Simulation summary

1. ordered Hf0.5Ti0.5Si (Pmn21): DFT-PBEsol longest distance from Hf to its first shell of neighbours 2.890 Å
2. ordered In0.75Ga0.25Se0.75S0.25 (P3m1), +1.6% (0001) biaxial strain, out-of-plane dimension fixed: HSE06@PBE calculated smallest direct gap 0.764 eV
3. B1 zinc monoxide, +1.6% (001) biaxial strain, out-of-plane dimension fixed: RPBE hole mass (harmonic mean over directions) 0.807 m_e; vs observed: unstrained ZnO (P63mc): hole mass 0.59 m_e (overall value)
4. Ir2PtCoSi4 (Pm): DFT-PBEsol energy of formation -0.72 eV/atom